DFT results

Within r2SCAN+rVV10, a Ta<sub>Mg</sub> center in ordered Mg<sub>0.5</sub>Zn<sub>0.5</sub>Se in P-4m2 (an ordered alloy) is found to have a nearest-neighbour Ta–Se distance, charge state 0 of 2.56 Å, an off-center displacement of Ta (charge state 0) of 0.06 Å, a nearest-neighbour Ta–Se distance, charge state -1 of 2.53 Å and an off-center displacement of Ta (charge state -1) of 0.39 Å.